We ran HSE06 on LiFe(SeO4)2 in #12 and found that its magnitude of the largest Fe magnetic moment within atomic spheres is 4.07 Bohr magnetons.

When In2NbBr4Cl2 in #12 is calculated with HSE06, the magnitude of the largest Nb magnetic moment within atomic spheres is 0.61 Bohr magnetons.

We ran HSE06 on lanthanum uranium oxide (LaU2O6) in #4 and found that its magnitude of the largest U magnetic moment within atomic spheres is 1.62 Bohr magnetons.

We ran HSE06 on strontium manganese oxide (Sr4Mn2O7) in #14 and found that its magnitude of the largest Mn magnetic moment within atomic spheres is 3.16 Bohr magnetons.

We ran HSE06 on MgTiO(BO3) in P21/c and found that its magnitude of the largest Ti magnetic moment within atomic spheres is 0.69 Bohr magnetons.

When cobalt iron oxide (Co3FeO8) in #9 is calculated with HSE06, the magnitude of the largest Fe magnetic moment within atomic spheres is 3.58 Bohr magnetons, the magnitude of the largest Co magnetic moment within atomic spheres is 1.01 Bohr magnetons and the magnitude of the largest O magnetic moment within atomic spheres is 0.22 Bohr magnetons.

When strontium cobalt palladium oxide (Sr2CoPdO5) in #36 is calculated with HSE06, the magnitude of the largest Co magnetic moment within atomic spheres is 2.42 Bohr magnetons.

When MgVP2O7 in #5 is calculated with HSE06, the magnitude of the largest V magnetic moment within atomic spheres is 2.27 Bohr magnetons.